Simulation summary

formula  symmetry  system  method  remark  result
VNb  Imma, no. 74  -  PBEsol  -  density of states N(E) averaged over approximately EF ± 0.4 eV 1.544 states/eV per atom
β-AuSe  C2/m  +0.5% uniaxial strain along [001]  r2SCAN+D3(BJ)  -  lowest optical phonon frequency at Γ (imaginary shown as negative) 53.41 1/cm
InAl₂P₂As  I4̄m2, no. 119  -  HSE06  -  formation energy per atom -0.55 eV atom⁻¹
K2NaTlI4  P2/m  -  PET-OMat-S (machine-learned potential)  -  bulk modulus B0 13 GPa
Zr2Ti2Ru  R-3m  -  r2SCAN+rVV10  -  average volume per atom 18.3 Å³ per atom
Y₂AlN₃  Immm, no. 71  +2.4% biaxial strain in the (010) plane, other dimensions held  r2SCAN  -  lowest optical phonon frequency at Γ (imaginary shown as negative) -293.3 1/cm; orientationally averaged electronic relative permittivity εr,∞ 7.685; long-wavelength refractive index n∞ averaged over polarisation directions 2.772
Sc₂Zn  Cmcm, no. 63  -  PET-OMat-S (machine-learned potential)  -  formation energy per atom -0.25 eV atom⁻¹
MgV₂Rh₃  P4/mmm, no. 123  on the lattice of MgTi2Rh3  PBEsol  -  density of states N(E) averaged over approximately EF ± 0.2 eV 1.232 states/eV per atom; electron spin polarization in an energy window around EF 46.85 %; largest atomic spin magnetic moment 0.877 μB; unscreened plasma energy averaged over polarisation directions 3.399 eV; Drude ħω_p (ab-plane component) 3.937 eV; bare c-axis plasma frequency ωp,c 1.912 eV
Mg₃NiO₄  Pm3̄m, no. 221  -3% uniaxial strain along [110]  PBEsol+SOC  -  largest atomic spin magnetic moment 1.221 μB; largest magnitude of the atomic orbital moment μL 0.114 μB
Ba₂NiGe  Cm, no. 8  -  PBEsol  -  lattice parameter a 7.382 Å; length of lattice vector b 4.261 Å; c lattice constant 9.048 Å; calculated density 4.931 g/cm3; mean distance to the closest neighbouring atom 2.847 Å; mean separation ⟨d⟩ between nickel and its 3 closest neighbors 2.460 Å
CaGeTe2  R-3m  -  HSE06  -  computed direct gap Eg,dir 2.091 eV; mh* (harmonic average over directions) 0.915 m0
BaCaGe₄Se₁₀  P1, no. 1  -  r2SCAN  without LO-TO splitting  highest optical phonon frequency at Γ 316 1/cm
BaCu₂P₂  P4/nmm, no. 129  -  PBEsol  -  formation energy per atom -0.57 eV atom⁻¹
LuIr  P6₃/mmc, no. 194  -  PET-OMat-S (machine-learned potential)  -  arithmetic mean of the Voigt and Reuss shear moduli 42.51 GPa; Young's modulus (Voigt–Reuss–Hill average) 114.0 GPa; elastic stiffness constant C11 154.5 GPa; elastic stiffness constant C12 86.33 GPa; elastic stiffness constant C13 92.08 GPa; elastic stiffness constant C33 252.7 GPa
Al₄SeS₅  P1, no. 1  -  r2SCAN+rVV10  -  average volume per atom 22.1 Å³ per atom
Zr5ScC3  Cm  -  PET-OMat-S (machine-learned potential)  -  bulk modulus B0 114 GPa